DFT results

| compound | symmetry | case | functional | remark | mean density of states in a window of roughly ±0.2 eV centred on EF [states/eV per atom] |
|---|---|---|---|---|---|
| (110)-oriented tetragonal Hf2Pt3Pd surface | #99 | slab thickness = 9.7 Å | HSE12s | doubtful | 0.264 |
| (10-10)-oriented hexagonal TiPdIn surface | #194 | slab thickness = 4.0 Å | r2SCAN+D3(BJ) | - | 1.296 |
| Zr2PtGe | P21/m | (010) surface, 7.8 Å film | DFT-LDA | - | 0.747 |
| (110)-oriented tetragonal Sc5Ag4In surface | #123 | slab thickness = 9.6 Å | r2SCAN+SOC | - | 0.875 |